* NiCuAl (I4mm), (110) slab, 8.2 Å film: r²SCAN mean nearest-neighbour distance 2.414 Å, slab thickness d between the centres of the outermost atoms 6.344 Å, shortest interatomic distance 2.346 Å
* C40 TaGe2 (P6422), (0001) surface, 11.2 Å film: r²SCAN mean nearest-neighbour distance 2.574 Å, slab thickness d between the centres of the outermost atoms 9.618 Å, shortest interatomic distance 2.525 Å
* LiLuS2 (I41/amd), (101) surface, 9.5 Å film: HSE mean nearest-neighbour distance 2.534 Å, slab thickness d between the centres of the outermost atoms 8.337 Å, shortest interatomic distance 2.437 Å
* BaLaAu₄, (11-20)-oriented slab, about 7 Å thick (on the ordered crystal's own axes), with Ag for the outermost Au: GGA-PBEsol mean nearest-neighbour distance 2.920 Å, vertical distance between the top and bottom atoms 5.003 Å, minimum distance d_min from a substitution site to any atom in the rest of the slab 2.832 Å
* Cs₂In₂As₂S, (110)-oriented slab, about 12 Å thick (on the ordered crystal's own axes), with Tl for the outermost Cs: GGA-PBEsol mean nearest-neighbour distance 2.756 Å, vertical distance between the top and bottom atoms 10.98 Å, minimum distance d_min from a substitution site to any atom in the rest of the slab 2.963 Å
* ordered In₀.₅Ga₀.₅Se (C2/m), two-dimensional crystal, 1 layer: HSE06+D3 mean nearest-neighbour distance 2.513 Å, vertical distance between the top and bottom atoms 5.257 Å, lattice constant a 3.889 Å, b 6.768 Å
* Ir₈Rh (I4/mmm), (100) slab, 12.2 Å film: r²SCAN mean nearest-neighbour distance 2.632 Å, slab thickness d between the centres of the outermost atoms 10.60 Å, shortest interatomic distance 2.589 Å
* Y2HfN3 (P-3m1), (10-10) surface, 8.6 Å film: r²SCAN mean nearest-neighbour distance 2.219 Å, slab thickness d between the centres of the outermost atoms 7.573 Å, shortest interatomic distance 2.032 Å